compound, space group, case, method, remark, result
a-In–Ga–Zn–O with cation ratio In:Ga:Zn = 1:3:6, -, "Zn atom (bonded to 4 O; 2.34 Å from the defect) at an O vacancy with one H 2.4 Å away (charge -1; as H on metal; the missing O was bonded to 2 In, 1 Ga and 1 Zn; the metals nearest to the vacant site are In at 1.7 Å, Ga at 1.9 Å, Zn at 2.3 Å, In at 2.6 Å and Zn at 3.4 Å)", LAK on r2SCAN geometries, "such values missed their lab check; a learned potential made the glass; it may ionize in a larger cell; metals trap two of the electrons, and in HSE06 such forms are almost never as stable as charge +1", C_Q (e²qQ/h) of ⁶⁷Zn 40.5 MHz
a-In–Ga–Zn–O with cation ratio In:Ga:Zn = 5:1:3, -, "Zn atom (neighbours O at 1.98, 2.02 and 2.04 Å; H at 1.70 Å; nearest metal Zn at 2.92 Å; 1.7 Å from the defect) at an O vacancy holding one H (charge +1; as H on metal; the missing O was bonded to 2 In and 2 Zn; nearest metals In at 1.9 Å, Zn at 2.0 Å, Zn at 2.4 Å, In at 2.6 Å and Ga at 3.5 Å)", r2SCAN ΔSCF, "not checked against measurements; a learned potential made the glass; without the cell's charged background, about 0.2 eV higher per unit of positive charge", ΔEB(Zn 2p) with respect to the pristine-film Zn average 0.74 eV
a-In–Ga–Zn–O with cation ratio In:Ga:Zn = 2:1:3, -, "Zn atom (bonded to 4 O; 2.75 Å from the defect) (the higher in shift of 2 such) at interstitial H (charge +1; as a hydroxyl; nearest metals In at 2.5 Å, Zn at 2.6 Å, In at 2.6 Å, Zn at 2.7 Å and Zn at 2.8 Å)", r2SCAN meta-GGA, "not checked against measurements; a learned potential made the glass; without the cell's charged background, about 0.2 eV higher per unit of positive charge; with the core hole its sign may differ", "Zn 1s binding energy shift in the initial-state approximation, relative to the Zn mean in the pristine film 0.33 eV; Zn 1s BE shift (initial state only, same atom, defective minus pristine) 0.09 eV"
a free-standing (001) film of 6 cation layers cut from polar orthorhombic (Pca21) ZrO2, -, "polar axis c, 1×2 cell, with 2 × (OH⁻ added on the positive face and H⁺ added on the negative face), doped with 2 Dy for Zr and 1 O vacancy per 53 Å² cell, dopants in the outermost cation layer at the polarization's negative face", r2SCAN+rVV10, not checked against measurements; sensitive to the arrangement of H; the k-mesh can miss a band edge; 4f levels left out, ionisation energy EI on the P+ side 6.65 eV; IP (P⁻ surface) 5.90 eV; EA (positive polar face) 2.67 eV; electron affinity of the negative polar surface 1.92 eV; theoretical band gap Eg (counting any surface states) 4.0 eV
wurtzite GaN, P63mc, "Ca on Ga's site next to In on Ga's site, charge +1, spin 1, about Cs symmetry, nucleus: Ga with 4 N at 1.93 to 1.96 Å, 1.96 Å from the atom with the most spin, mean of 2 alike", DD-PBE0 on HSE06 geometries, the isotropic part lacks core polarization, gallium-69 contact hyperfine constant -47.9 MHz; Ga-69 dipolar hyperfine constant A_dip (A∥ = A_iso + 2A_dip) 1.20 MHz
gaseous W(PF3)4, -, name: tetrakis(trifluorophosphine)tungsten, PBE0-D3(BJ)//ωB97X-D3(BJ), not checked against measurements, vertical ionisation energy (VIE) 8.78 eV; adiabatic ionisation energy 8.21 eV; vertical EA 2.26 eV; EA_adiab 2.61 eV; anion VDE 2.94 eV
bare molybdenum (110) substrate, -, "band of the umbrella of CH3 bonded to C (mixed with the antisymmetric deformation of CH3 bonded to C; the higher in wavenumber of 2 such; one mode per cell) at the reacting site before the step Et* → CH2=CH2* + H* (earlier: Et is adsorbed alone), lateral cell size 1.1 nm²", DFT (PBEsol), not checked against measurements, IR intensity per cell with the field normal to the surface 2.7 km/mol
reaction Cu(P(CH3)3)(acac)* → Cu(CH3C(O)CHC(CH2)O)(P(CH3)3)* + H* on Al-terminated θ-CuAl2(001) precovered with 1.6 acac per nm², -, "1.83 nm² cell, acac: acetylacetonate", optB88-vdW//rev-vdW-DF2, the same calculation in rev-vdW-DF2 missed its lab check on clean surfaces' barriers; the surface itself rearranges; an adsorbed state may be short-lived; it may split as it lands, "forward barrier Ea,fwd, referenced to the adsorbed reactant 1.72 eV"
ZnMgO2, No. 26, "Nb_{Zn} defect, ordered compound, μi set to the pure elements", rev-vdW-DF2 with HSE06 band edges, an unsure finite-size correction; not checked against measurements, midgap formation energy -2.20 eV; preferred defect charge q with the electron chemical potential at mid-gap 3 e
4H-SiC, P63mc, "Y on Si's site, on the quasi-cubic site of Si, net spin 1 μB at charge 0 and 0 μB at charge -1", HSE06 hybrid DFT, such energies were too low in their lab check, "vertical photoluminescence energy for electron capture at charge 0 1.88 eV; vertical absorption energy for exciting an electron from the defect at charge -1 to the conduction band 2.77 eV; Eem^vert (h⁺ capture, initial q = -1) 0.37 eV; vertical valence-band-to-defect transition energy, initial charge 0 1.26 eV"
bare Ta(110), -, "ordered monolayer of the alcohol C12H26O (R-OH → RO* + ½ H2, R = dodecyl)", r2SCAN+rVV10 on rev-vdW-DF2 geometries, "not checked against measurements; a small difference, which magnifies errors", "incremental reaction energy per added molecule (3.72 → 4.35 nm⁻², negative if exothermic) -2.9 eV; incremental reaction energy per added molecule (4.35 → 5.21 nm⁻², negative if exothermic) -2.8 eV"
amorphous In-Zn oxide (In:Zn = 1:5), -, "O atom (bonded to 2 In and 2 Zn; 3.11 Å from the defect) at interstitial H (charge -1; as H on metal; nearest metals Zn at 1.6 Å, In at 1.9 Å, Zn at 2.2 Å, Zn at 3.1 Å and In at 3.2 Å)", r2SCAN meta-GGA, such values missed their lab check; a learned potential made the glass; usually not the lowest form at this charge; includes a lasting rearrangement of the glass, C_Q (e²qQ/h) of ¹⁷O 2.25 MHz; η (EFG) 0.40
bare Pt(111), -, "ordered monolayer of the thiol C2H6S (R-SH → RS* + ½ H2, R = ethyl), 3.75 molecules per nm², 1 per cell", rev-vdW-DF2, this kind of calculation missed its lab check; such changes were mostly too negative, work function change upon coating -2.10 eV
gaseous SeH(NiPr2), -, name: (diisopropylamido)hydridoselenium, binary-encounter-Bethe (BEB) theory on Hartree-Fock orbitals with an ωB97M-V threshold, not checked against measurements, Maxwellian electron-impact ionization rate coefficient at Te = 2 eV 7.4e-16 m³/s; Maxwellian electron-impact ionization rate coefficient at Te = 3 eV 5.1e-15 m³/s; Maxwellian electron-impact ionization rate coefficient at Te = 5 eV 3.1e-14 m³/s; Maxwellian electron-impact ionization rate coefficient at Te = 10 eV 1.6e-13 m³/s
(100) surface of β-ZrF4 with one ZrF4 unit added, -, "reaction Zr(acnac)3* + F* → ZrF(acnac)3(g) (acnac = 4-iminopent-2-en-2-olate) at the added Zr atom (originally bonded to 6 F), lateral cell area of 1.54 nm²", RPBE//r2SCAN+rVV10, not checked against measurements; a state may be metastable, E_des of the etch product 0.13 eV
reaction Rh(Me-amd)(CO)2* → Rh(Me-amd)(CO)* + CO* on Rh(111) precovered with 10.2 H per nm², -, "1.57 nm² cell, Me-amd: N,N'-dimethylacetamidinate", harmonic transition-state theory on optB88-vdW//rev-vdW-DF2, "the same calculation in rev-vdW-DF2 missed its lab check on clean surfaces' barriers; may be too fast, as any rise to the separated fragments isn't counted", "log10 of the reactive sticking coefficient at 300 °C, neglecting site blocking by the layer 0.0"
"rearranged form of amorphous HfO2 with F, then modified (added HF: 0.8 per nm²)", -, "recoil ejection of H from the surface, H atom 2.64 Å below the topmost atom, with 1 H-O bond to the surface, 7.959 eV recoil along the outward surface normal, 1.19 nm² cell, 0 K, single trajectory", r2SCAN molecular dynamics, a learned potential made the glass, max. H restoring force 4.69 eV/Å; outward z-displacement of H at max. force 1.25 Å; polar angle of the outgoing velocity as the H comes free 68 °; lateral kinetic energy of the H atom as it clears the surface 1.55 eV; kinetic energy in the slab upon escape of the hydrogen atom 0.19 eV; maximum atomic displacement in the slab as the H atom clears the surface 0.28 Å
bare Co(0001) slab, -, "Si atom (in SiH; bonded to H, and to 3 Co of the surface) of the adsorbed product of the step SiH2* → SiH* + H* (earlier: SiH4 dissociates at its bond to H, then the fragment gives H to the face), coverage 1.19 × 10¹⁴ cm⁻²", r2SCAN on r2SCAN+rVV10 geometries, the product may have lower forms, "Si Bader charge (ground state) 1.05 e; final-state Bader charge of Si, including the core-hole charge 0.04 e; extra electrons in the adsorbate's Bader volumes with the core hole relative to the ground state (overestimate of charge transfer) 1.67"
amorphous In-Ga-Zn oxide (In:Ga:Zn = 5:1:6), -, "O atom (of a hydroxyl; neighbours Zn at 1.98 Å (which has 4 O), Zn at 2.00 Å (4 O), In at 2.20 Å (5 O); H at 1.007 Å; 1.01 Å from the defect) at interstitial H (charge +1; as a hydroxyl; nearest metals Zn at 2.4 Å, Zn at 2.4 Å, In at 2.6 Å, Ga at 2.7 Å and In at 2.9 Å), 1 eV broadening, energy scale calibrated to ZnO's measured peak", r2SCAN with half a core hole, not checked against measurements; a learned potential made the glass, O K-edge absorption cross section at the 1st of 2 peaks 1.18 Mb; O K-edge absorption cross section at the 2nd of 2 peaks 1.33 Mb
"CH3 adsorbed on the CH3CH(CH3)O-precovered, Si-terminated C54-TiSi2(111) surface (4.4 CH3CH(CH3)O/nm²)", -, simulation cell of 1.36 nm² in the surface plane, rev-vdW-DF2, "this method missed its lab check on clean surfaces; the surface itself rearranges; the layer rearranges into a higher form than its reference, and a lower one may exist; an adsorbed state may be short-lived; the layer has a lower arrangement that the search missed; the search may have missed a lower arrangement of the layer", "adsorbate binding energy (negative = attractive) -1.85 eV; change in adsorbate binding energy from the clean surface (positive = weakened, negative = strengthened) 0.33 eV"
"GaAs (110) surface, otherwise clean", -, "reaction H* + H* → H2(g) (recombinative desorption) at two bonded surface atoms (Ga-H and N-H), 1.35 nm² slab cell", ωB97M-V//r2SCAN+rVV10, not checked against measurements, "energy change of reaction, final state = separated products 1.29 eV; reaction energy to the adsorbed products, before desorption 1.18 eV; desorption energy of the volatile product 0.12 eV"
BiSbTe3, No. 10, "Zn_{Sb} defect, alloy with an ordered atomic arrangement", HSE06 hybrid DFT, -, "d_min(Zn–Te), q = -1 2.62 Å; displacement of Zn from the lattice site in charge state -1 1.15 Å"
reactant complex of the gas-phase abstraction Ir(Me-amd)(CO)2 + CH3 → Ir(CH3NC(CH2)NCH3)(CO)2 + CH4, -, "doublet; Me-amd: N,N'-dimethylacetamidinate", ωB97M-V//ωB97X-D3(BJ), not checked against measurements, "H(298 K) − ΣH(free reactants, 298 K) -6.6 kJ/mol"
"aqueous cleavage of the Si-Si bond of SiH-Si at a corner of a ten-atom cage cut from silicon and capped with H, as on a (111) face (a cluster model of silicon) by HF with H3O⁺", -, "extra explicit H2O: 3, etchant: 1 mol/L, preassociated, pathway: direct, no adduct", PBE0-D3(BJ)/SMD//B3LYP-D4, this method missed its lab check, "maximum Gibbs energy rise from the reactants or any minimum to a later transition state at 25 °C 161.5 kJ/mol; log10 k (Eyring, per bond, k in s⁻¹, 25 °C, 1 M preassociated etchant) -15.5"
Ti diffusion along the [1-100] symmetric tilt boundary with a (11-23) boundary plane in hcp Ru, -, -, RPBE, the same calculation in r2SCAN missed its lab check, E_seg relative to the most stable bulk Ru site (negative = bound) -0.78 eV
amorphous In-Zn-O with In:Zn = 1:2, -, "O atom (neighbours Zn at 1.92 Å (which has 4 O), Zn at 2.13 Å (5 O), In at 2.19 Å (6 O), In at 2.24 Å (5 O)), non-defective cell, melt-quench realization 4, spectrum broadened by 1 eV, photon energies calibrated using the experimental ZnO peak", r2SCAN with a full core hole, not checked against measurements; a learned potential made the glass, O K-edge absorption cross section at the 1st of 4 peaks 1.01 Mb; O K-edge absorption cross section at the 2nd of 4 peaks 0.57 Mb; O K-edge absorption cross section at the 3rd of 4 peaks 0.64 Mb; maximum cross-section of the 4th of 4 peaks in the O K-edge absorption spectrum 0.40 Mb
"Co/Au(111) (single adatom, B step, triangular microfacet)", -, -, DFT (PBEsol), the same calculation in r2SCAN+rVV10 missed its lab check on barriers, "diffusion barrier for hops on the terrace above the step 0.099 eV; diffusion barrier for hopping along the lower step edge 0.347 eV; hopping barrier for interlayer transport down the step, measured from the upper-edge site 0.535 eV; Ehrlich–Schwöbel barrier via hopping (saddle-point energy at the step minus that on the terrace) 0.336 eV; exchange barrier for interlayer transport down the step, measured from the upper-edge site 0.101 eV; Ehrlich–Schwoebel barrier for exchange (step-descent saddle energy minus terrace saddle energy) -0.098 eV"
an As dangling bond (backed by two Ga and one As) with O in place of the As near the interface of Al2O3 on As-terminated GaAs(001), -, "1.2 Å into the GaAs from interface 2, the lower As-terminated (001) face of GaAs against Al2O3", HSE06 hybrid DFT, one site in one model; shallow levels aren't counted; the defect moves or rebonds away from this site; a nearby site is lower; a lower state of another sort isn't counted; includes a wider rearrangement of the stack, thermodynamically stable charge state for EF at the GaAs valence band maximum 1 e; equilibrium charge state with EF at the conduction band edge of GaAs -2 e
OH-terminated α-cristobalite SiO2(101) with 4.9 single Si-OH groups per nm², -, "band of the O-H stretch of hydrogen-bonded OH bonded to Si (one mode per cell) at the reacting site after the step O-HfI3* + NH3 → O-HfI2(NH2)* + HI (earlier: HfI4 binds at O-H and loses I as HI), lateral cell size 1.6 nm²", r2SCAN+rVV10, not checked against measurements; the product may have lower forms, IR intensity per cell with the field normal to the surface 310 km/mol
Si(100)-(2×1) slab with one OH at the same end of every dimer in a row and one H at the opposite end, -, "surface O atom (bonded to H, and to Si of the adsorbate; donating an H bond to O; 1.4 Å above the adsorbate-free surface's top heavy atom) beside reacted SiF2 (turned into F2HOSi (with OH from the slab, on Si)), coverage 0.85 × 10¹⁴ cm⁻²", HSE06 ΔSCF on r2SCAN+rVV10 geometries, "its lab check passed, but had no case like this; the surface is metastable, as it has a lower form; other products may be lower", "O 1s core-level binding energy (CLBE, from the surface's pre-adsorption vacuum level, aligned to one measured peak) 536.72 eV"
"Si0.5Ge0.5(100)-(2×1), with one Cl on each dimer atom", -, "surface Si atom (bonded to 2 Si and Ge, and to O of the adsorbate; 3.5 Å below the adsorbate-free surface's top heavy atom) beside reacted H2O2 (split into 2 × OH (on Si)), coverage 0.82 per nm²", PBEsol ΔSCF on r2SCAN+rVV10 geometries, one random arrangement of the alloy; other products may be lower, "Si 2p3/2 core-level binding energy (CLBE, from the surface's pre-adsorption vacuum level, aligned to one measured peak) 106.11 eV; ΔBE(Si 2p3/2) vs. the substrate peak 0.74 eV"
the reactant complex of the gas-phase ligand exchange MoO2F2 + SiH(CH3)3 → MoH(O)2F + SiF(CH3)3, -, singlet, r2SCAN-D4//ωB97X-D3(BJ), not checked against measurements, "H(298 K) − ΣH(free reactants, 298 K) -21.1 kJ/mol"